First-principles data

At the PBEsol level, orthorhombic Mn₃Co₂PtRu₂ (Fmm2) (remark: not the ground state) shows a net spin moment of 0.00 Bohr magnetons per atom.